| crystal | symmetry | theory | spin–orbit lowering of the HSE06 gap Eg [eV] |
|---|---|---|---|
| CaCdSb2 | Pnma, No. 62 | HSE06 with spin-orbit coupling | 0.00 |
| Bi2SbTe3 | P-3m1, No. 164 | HSE06 with spin-orbit coupling | 0.00 |
| SrPd2As2 | I4/mmm, No. 139 | HSE06 with spin-orbit coupling | 0.00 |
| BiScTe3 | R3m, No. 160 | HSE06 with spin-orbit coupling | 1.29 |
| shandite Ni3Sn2S2 | - | HSE06 with spin-orbit coupling | 0.00 |
| PtBiSb | P2_13, No. 198 | HSE06 with spin-orbit coupling | 0.00 |